Calculated properties

NaBiGe2P4 (space group I-4) by PET-OMat-S (machine-learned potential) → lowest ω_opt(Γ) (< 0 if imaginary) 74.60 cm-1
cubic barium metatitanate (space group #221) by PBEsol → lowest ω_opt(Γ) (< 0 if imaginary) -176.8 cm-1, direction-averaged optical dielectric constant 6.766, static refractive index n(0) averaged over directions 2.601, Δn (n_e − n_o) 0.000 [expt.: refractive index 2.4 (cubic perovskite, single crystal, paraelectric phase); BaTiO3 (P4mm): electronic permittivity 5.76 (square of refractive index); BaTiO3 (tetragonal, P4mm): size of the birefringence 0.055 (single crystal, 298 K, negative, n_c - n_a = -0.055)]